{"formula": "cobalt", "sg": "Fm-3m, No. 225", "case": "step along [010] on the (100) surface, stepped (401) face without reconstruction, monolayer steps, 6.9 Å terrace width, 9-coordinate Co atom counting bonds up to 2.94 Å", "xc": "DFT-PBEsol", "displacement Δz from the ideal bulk site along the outward normal of the vicinal surface [Å]": 0.01, "mean bond strain with respect to the bulk crystal [%]": -0.5, "centre of the occupied d band (εd − EF) [eV]": -2.10, "on-site magnetic moment m [Bohr magnetons]": 1.75}